antiferrodistortive strontium titanate, sodium–sodium complex (Na$_\text{Sr}$–Na$_\text{Sr}$), charge -1, spin 1/2, about C1 symmetry, nucleus: Sr with 12 O at 2.59 to 2.93 Å, 2.79 Å from the atom with the most spin by PBEsol on HSE06 geometries (remark: this charge is never the stable one; some of the distortion may be the host's own; the isotropic part lacks core polarization) → a$_{iso}$(⁸⁷Sr) 1.81 MHz, axial hyperfine constant b(⁸⁷Sr) (with A∥ = a + 2b) -0.07 MHz